crystal  symmetry  method  result
Lu<sub>2</sub>ZrO<sub>3</sub>F<sub>4</sub>  Cm, monoclinic  r2SCAN  formation energy -4.11 eV atom⁻¹
Yb3YMg3Al  R-3m  r2SCAN  shear modulus G 29 GPa; Young modulus 70 GPa
SrCaSnS4  Ama2  r2SCAN+rVV10  formation energy -1.61 eV atom⁻¹
TlSe-type TlInS<sub>2</sub>  -  HSE06 with spin-orbit coupling  difference between the direct and fundamental band gaps (HSE06+SOC) 0.00 eV; HSE06 band gap reduction due to spin-orbit coupling 0.21 eV
WOs<sub>2</sub>Rh<sub>2</sub>  P6<sub>3</sub>/mmc, hexagonal  r2SCAN  cell volume per atom 14.2 A^3/atom
Tl<sub>2</sub>AgSbSe<sub>4</sub>  I-42m, tetragonal  r2SCAN+rVV10  magnetic moment 0.00 μB per atom
Cs3Ag3Bi2  I-43m  r2SCAN+rVV10  magnetic moment 0.00 μB per atom
GeCl<sub>2</sub>  Pnma, orthorhombic  rev-vdW-DF2  calculated energy gap 2.86 eV
Nb<sub>4</sub>O<sub>5</sub>  Cmmm, orthorhombic  r2SCAN  shear modulus G 115 GPa; Young modulus 296 GPa
InGaI<sub>2</sub>  Pmma, orthorhombic  r2SCAN  formation energy -0.42 eV atom⁻¹
CaNiO<sub>3</sub>  C2/m, monoclinic  r2SCAN+U  density ρ 4.44 g/cc
CuTaS<sub>2</sub>  R3m, rhombohedral  r2SCAN  bulk modulus 135 GPa
CmPtAl  Pnma  PBE  cell volume per atom 20.4 A^3/atom
Li2Pd5F12  R-3  r2SCAN  formation energy -1.74 eV atom⁻¹
ThTi<sub>2</sub>N<sub>4</sub>  Pbcn, orthorhombic  r2SCAN  formation energy -1.72 eV atom⁻¹
Cu<sub>2</sub>SnBr<sub>6</sub>  C2/m, monoclinic  HSEsol  formation energy -0.60 eV atom⁻¹